Computed values

Formula & Space group & Theory & Remark & me* [m_e] \\
\hline
Sc3In3Al2N8 & P2/m & r²SCAN & - & 0.87 \\
TlRhF6 & R-3 & N12 & doubtful & 3.46 \\
ordered Sn0.1Ge0.3Si0.6 & Imm2 & r2SCAN+rVV10 & doubtful: the gap is so narrow that the bands may be inverted & 0.27 \\
LiSr2AuO4 & P4/mmm & HSE06 & doubtful & 0.35 \\
LiAuS & Cmcm & vdW-DF3-opt2 & - & 0.38 \\
ordered Ga0.4Al0.6N & R3m & PBEsol & - & 0.24 \\
RaBi2O6 & P-31m & r²SCAN & - & 0.41 \\
Sb2O2S & Pnnm & BLYP & - & 0.25 \\
CdMg3SeTe3 & Amm2 & r²SCAN & - & 0.18 \\
Na3SbS4 & P-43m & LDA+SOC & - & 0.37 \\
ordered Mg0.25Hg0.75S & P-4m2 & r²SCAN & - & 0.09 \\
Tl2HfBr6 & C2/m & PBEsol & doubtful & 1.31 \\
MgCu2GeSeTe3 & Cm & M11-L & - & 0.40 \\
GaPSe4 & P-42c & HLE17 & - & 1.22 \\
PbZrF6 & Fm-3m & r²SCAN & - & 1.29 \\
Cs2MoOBr5 & I4mm & N12-SX & - & 1.69 \\
ScInWO6 & P-31c & r2SCAN+D3(BJ)-ATM & - & 1.13 \\
Li4HgN2 & R-3m & r²SCAN & - & 0.48 \\
SrZrP2O8 & C2/m & PBEsol & - & 1.74 \\
Sn2Cd2SeTe3 & Pm & r2SCAN+rVV10 & - & 0.24 \\
YGaO2S & P4mm & PBEsol & - & 0.25 \\
ordered In0.25Ga0.75Sb & Pmm2 & mBJ & - & 0.04 \\
RbLiTeI6 & P312 & r²SCAN & - & 2.02 \\
IrPO4 & I41md & WC & - & 0.57 \\
Li3PSe4 & P-43m & MVS & - & 0.75 \\
Sc2InAlN4 & C2/m & BEEF-vdW & doubtful & 0.67 \\
NbPtGa & F-43m & r2SCAN-L & - & 0.14 \\
CsCuClI & Cmcm & r²SCAN & - & 0.31 \\
Cs4Si2AsP3 & Cm & PBEsol & - & 0.54 \\
BaSrSn & F-43m & PBEsol & doubtful: the gap is so narrow that the bands may be inverted & 1.06 \\
CsRbHOF & Cm & PBEsol & - & 0.46 \\
Hf2ZrSSe5 & Cm & rVV10 & doubtful & 0.51 \\